{"formula": "Pb₂SnTiO₆", "sg": "P4/mmm", "xc": "DFT (LDA)", "electron band mass [m0]": 0.71}
{"formula": "ScAgSe2", "sg": "R3m", "xc": "DFT (LDA)", "electron band mass [m0]": 0.61}
{"formula": "Cd₇S₃Se₂Te₂", "sg": "Imm2", "case": "+1% biaxial strain in (010), no Poisson relaxation", "xc": "PBE+D3(BJ)", "electron band mass [m0]": 0.07}
{"formula": "YSc₄GaN₆", "sg": "Cm", "xc": "rSCAN", "electron band mass [m0]": 0.28}
{"formula": "Mo₄SSe₇", "sg": "P3m1", "case": "-1.5% biaxial strain in (0001), no Poisson relaxation", "xc": "DFT (LDA)", "electron band mass [m0]": 0.52}
{"formula": "PZT 50/50", "sg": "Pmm2", "case": "ε_biax = -2.4% in the (010) plane", "xc": "DFT-PBE", "remark": "doubtful", "electron band mass [m0]": 1.13}
{"formula": "InGaPAs", "sg": "P-4m2", "case": "+1.5% biaxial strain in the (001) plane", "xc": "PBE+SOC", "electron band mass [m0]": 0.03}
{"formula": "yttrium niobate", "sg": "P4̄m2", "xc": "DFT (LDA)", "remark": "doubtful", "electron band mass [m0]": 0.57}
{"formula": "Cu2InAlSe4", "sg": "P-3m1", "case": "+2.25% uniaxial strain along [11-20]", "xc": "GLLB-SC", "electron band mass [m0]": 0.16}
{"formula": "ScIn₂GaN₄", "sg": "C2/m", "xc": "revTPSS", "electron band mass [m0]": 0.11}
{"formula": "Ba₂O₃", "sg": "I4₁md", "xc": "DFT-PBE", "electron band mass [m0]": 1.34}
{"formula": "wurtzite gallium arsenide", "case": "external pressure of 1 GPa", "xc": "DFT-PBE", "remark": "doubtful: the gap is so narrow that the bands may be inverted", "electron band mass [m0]": 0.02, "measured": "GaAs (zinc blende, F-43m) at ambient pressure: electron mass 0.067 m_e (0 K)"}